| Crystal | Space group | Case | Theory | Remark | Result |
|---|---|---|---|---|---|
| amorphous SiOC (9 at.% C, no H, modeled as Si42C10O64) | - | one CH4 molecule | transition-state theory on rev-vdW-DF2 on r²SCAN+rVV10 geometries | not checked against measurements; the glass is a bond-switching model; may hold only below about 10^5 Pa; uncertain by an order of magnitude or more; a real film may be far more permeable | log10 of the permeability in mol/(m s Pa) (dilute gas, 25 °C, median over 5 cells) -40.3 |
| amorphous InGaZnO4 | - | O atom (bonded to 2 In and 2 Zn; 3.84 Å from the defect) at an O vacancy holding one H (charge +1; as H on metal; the missing O was bonded to 1 In, 1 Ga and 2 Zn; nearest metals Ga at 1.9 Å, In at 2.3 Å, Zn at 2.6 Å, Zn at 3.1 Å and In at 3.6 Å) | r²SCAN | such values missed their lab check; a learned potential made the glass; includes a lasting rearrangement of the glass | quadrupole coupling C_Q of ¹⁷O 2.68 MHz; field-gradient asymmetry η 0.09 |
| Ir | #225 | C_i-N_i defect pair, 108-site supercell | r²SCAN | not checked against measurements; may not be converged with the cell's size | binding energy (of the most stable configuration found, positive if they attract) 0.053 eV |
| fluorinated bixbyite In2O3(111), with 3.4 F per nm² | - | reaction In(acac)2* + F* + Sn(acac)2(g) → In(acac)3* + SnF(acac)(g) at a top In atom (originally bonded to 3 O and 3 F), 1.78 nm² cell | RPBE//r²SCAN+rVV10 | not checked against measurements; a state may be metastable | reaction energy of the ligand's uptake 1.45 eV |
| the reaction Pt(CH3)2(cod)* → Pt(CH2)(CH3)(cod)* + H* on Si-terminated PtSi(011) (axes b < a < c) | - | cod: 1,5-cyclooctadiene | rev-vdW-DF2 | this method missed its lab check; it probably has a faster way to split | activation barrier from the adsorbed reactant 1.26 eV; energy of the transition state relative to the gas-phase reactant -0.77 eV |
| the gas-phase ion-pair formation e⁻ + AlMe(SiH3) → Al(SiH3)⁺ + CH3⁻ + e⁻ | - | - | PBE0-D3(BJ)//ωB97X-D3(BJ) | not checked against measurements | thermochemical threshold energy at 0 K 9.55 eV |
| adsorbate-free Cu(111) | - | Cl atom (bonded to Zr, and to Cu of the surface; one of 4 alike) of intact adsorbed ZrCl4, coverage 1.14 per nm² | RPBE ΔSCF on r²SCAN+rVV10 geometries | not checked against measurements | core-level Cl 2p3/2 binding-energy shift (relative to Cl bonded to Zr in gaseous ZrCl4, after adding the adsorbate-free surface's work function) -2.83 eV |
| α-cristobalite SiO2 (101) with a trimethylsiloxy grafting density of 2.4 nm⁻² and a surface OH density of 2.4 nm⁻² | - | C atom (in a molecule with no bond to the surface; bonded to 2 H, O and C) of intact adsorbed EtOH, coverage 0.61 per nm² | HSE06 ΔSCF on r²SCAN+rVV10 geometries | its lab check passed, but had no case like this; one of several forms of this termination | core-level C 1s binding energy (from the vacuum level of the adsorbate-free surface, calibrated to one measured line) 291.27 eV |